Simulation summary

* m-hafnium dioxide, (Sc_Hf + V_O) complex, O site with 3 Hf ligands, mean bond length 2.08 Å, net spin moment 0 μB when the charge is +1 and 1 μB when it is 0, metastable geometry at charge 0: r2SCAN (remark: such energies were too low in their lab check) vertical PL energy, conduction band electron captured by the defect at q = +1 0.16 eV, vertical photoionisation energy for electron release from charge state 0 2.53 eV